Calculations on the (0001) face of trigonal Cu<sub>2</sub>S<sub>3</sub> (P3m1) with r²SCAN yield a γ<sub>surf</sub> of 0.3 J/m².

With r²SCAN, we obtain for the (110) surface of Co2WAl (Fm-3m) a γ<sub>surf</sub> of 2.6 J/m².

With r²SCAN, we obtain for the (10-17) face of rhombohedral OsHf<sub>2</sub>C (R-3m) a γ<sub>surf</sub> of 2.0 J/m².

With r²SCAN, we obtain for the (001) face of tetragonal Bi<sub>2</sub>P<sub>3</sub>N<sub>7</sub> (P-42<sub>1</sub>m) a γ<sub>surf</sub> of 0.5 J/m².

With r²SCAN+rVV10, we obtain for the (001) face of orthorhombic CdAcAsSe (Pmmn) a γ<sub>surf</sub> of 0.7 J/m².

With r²SCAN+rVV10, we obtain for the (301) face of skutterudite IrSb<sub>3</sub> (remark: may be polar) a γ<sub>surf</sub> of 1.4 J/m².

With r²SCAN, we obtain for the (01-13) face of trigonal Al<sub>3</sub>Ag<sub>2</sub>C (P-3m1) a γ<sub>surf</sub> of 1.0 J/m².

With r²SCAN+rVV10, we obtain for the (001) face of monoclinic OsAsSe (P2<sub>1</sub>/c) a γ<sub>surf</sub> of 1.5 J/m².